| crystal | case | method | remark | quadrupole coupling C_Q of ¹⁷O [MHz] |
|---|---|---|---|---|
| a-InGaZnO₄ at a low density of 5.24 g/cm³ | O atom (bonded to 1 In and 2 Ga at 1.84 to 2.09 Å), defect-free, quenched sample 4 | r2SCAN with semicore states | such values missed their lab check; a learned potential made the glass | 5.22 |